Simulation summary

compound, case, functional, remark, initial-state Ga 1s binding-energy shift (relative to its element's mean in the defect-free film) [eV], initial-state Ga 1s binding-energy shift (relative to the same atom without the defect) [eV]
amorphous Ga-Zn mixed oxide with a molar Ga-to-Zn ratio of 5:1, "Ga atom (bonded to 4 O; 3.52 Å from the defect) at an O vacancy (charge 0; the missing O was bonded to 3 Ga; nearest metals Ga at 1.5 Å, Ga at 1.5 Å, Ga at 2.4 Å, Ga at 2.9 Å and Ga at 3.3 Å)", r²SCAN, not checked against measurements; a learned potential made the glass; with the core hole its sign may differ, -0.19, -0.23
amorphous In-Ga mixed oxide with a molar In-to-Ga ratio of 1:5, "Ga atom (bonded to 5 O; 3.71 Å from the defect) at an O vacancy (charge +2; the missing O was bonded to 1 In and 2 Ga; nearest metals Ga at 2.2 Å, Ga at 2.4 Å, Ga at 2.8 Å, Ga at 2.8 Å and In at 2.9 Å)", r²SCAN, "not checked against measurements; a learned potential made the glass; without the cell's charged background, about 0.2 eV higher per unit of positive charge; with the core hole its sign may differ", -0.01, 0.38